DFT results

We ran r2SCAN+rVV10 on rescaled r2SCAN geometries on sulfur trapped by the scandium vacancy in Al$_3$Sc (space group Pm$\bar{3}$m, no. 221) (S next to 4 Al and 1 Sc, including the vacancy's formation, S taken from H2S with release of H2, removed Sc referred to the pure element) (remark: not checked against measurements) and found that its heat of solution without zero-point correction is 2.86 eV and its impurity solution energy after r2SCAN zero-point correction is 2.77 eV. When one N2 molecule in a-SiCN:H (21 at.% H, Si$_{46}$N$_{32}$C$_{26}$H$_{28}$) (at one cell's lowest site, centred 2.57 Å from the nearest atom of the undisturbed glass, closest contact N to H 2.60 Å) is calculated with r2SCAN on r2SCAN+rVV10 geometries (remark: not checked against measurements; the glass is a bond-switching model; for the intact gas, which may also react with the glass), the energy of solution from the gas phase (negative if energetically favourable) is -0.03 eV. When the La$_{Ti}$ defect in TiSi$_2$ (space group Fddd, no. 70) is calculated with optB86b-vdW on r2SCAN geometries (remark: not checked against measurements), the heat of solution of lanthanum (references: bulk La and bulk Ti) is 4.26 eV. When one CO molecule in organosilicate glass (SiCOH) in porous form (methyl:Si = 2:3, cell formula Si$_{27}$C$_{18}$O$_{45}$H$_{54}$) (at one cell's lowest site, centred 2.65 Å from the nearest atom of the undisturbed glass, closest contact O to H 2.78 Å) is calculated with r2SCAN on r2SCAN+rVV10 geometries (remark: not checked against measurements; the glass is a bond-switching model), the energy of solution from the gas phase (negative if energetically favourable) is -0.07 eV. We ran optB86b-vdW on r2SCAN geometries on the Al$_{N}$ defect in Ta$_4$N$_5$ (space group I4/m, no. 87) (the lowest of the inequivalent sites, rich limits set by the pure elements or spontaneous vacancies, ignoring other compounds) (remark: not checked against measurements) and found that its Al impurity formation energy in the Ta-rich limit, referenced to bulk Al is 0.64 eV and its Al impurity formation energy in the N-rich limit, referenced to bulk Al is 2.68 eV. We ran optB86b-vdW on r2SCAN geometries on the Ge$_{Cu}$ defect in CuAl$_2$ (space group I4/mcm, no. 140) (rich limits set by the pure elements or spontaneous vacancies, ignoring other compounds) (remark: not checked against measurements) and found that its Ge impurity formation energy in the Cu-rich limit, referenced to bulk Ge is 0.99 eV and its Ge impurity formation energy in the Al-rich limit, referenced to bulk Ge is 0.51 eV. We ran r2SCAN on interstitially incorporated Li in amorphous SrTiO$_3$ (charge +1, Fermi level at mid-gap, mean over cells' lowest sites) (remark: not checked against measurements; a learned potential made the glass) and found that its incorporation energy with respect to bulk Li is -2.54 eV and its solution energy referenced to the isolated Li atom is -4.12 eV. When one H2 molecule in H-free amorphous silicon oxycarbide with 9 at.% C (Si$_{42}$C$_{10}$O$_{64}$ model) (at one cell's lowest site, centred 3 Å from the nearest atom of the undisturbed glass, closest contacts H to O 2.71 Å and H to O 2.80 Å) is calculated with r2SCAN on r2SCAN+rVV10 geometries (remark: not checked against measurements; the glass is a bond-switching model), the energy of solution from the gas phase (negative if energetically favourable) is -0.04 eV. When the Mo$_{Ti}$ defect in TiAl$_3$ (space group I4/mmm, no. 139) is calculated with r2SCAN (remark: not checked against measurements), the heat of solution of molybdenum (references: bulk Mo and bulk Ti) is 0.12 eV. When the Ti$_{Mo}$ defect in Mo$_2$N (space group I4$_1$/amd, no. 141) is calculated with RPBE on r2SCAN geometries (remark: not checked against measurements; the host's order may not be its lowest; the perfect host can distort, which makes this less sure; the ideal crystal is unstable in this method; may not be converged with the cell's size), the heat of solution of titanium (references: bulk Ti and bulk Mo) is -2.25 eV. We ran r2SCAN on an extra Cu atom in amorphous SiO2 (charge -1, Fermi level at mid-gap, mean over cells' lowest sites) (remark: not checked against measurements; a learned potential made the glass) and found that its incorporation energy with respect to bulk Cu is 4.26 eV and its solution energy referenced to the isolated Cu atom is 0.36 eV. We ran RPBE on r2SCAN geometries on Si on C's site in WC (space group P-6m2) (rich limits set by the pure elements or spontaneous vacancies, ignoring other compounds) (remark: not checked against measurements) and found that its Si impurity formation energy in the W-rich limit, referenced to bulk Si is 3.01 eV and its Si impurity formation energy in the C-rich limit, referenced to bulk Si is 3.41 eV.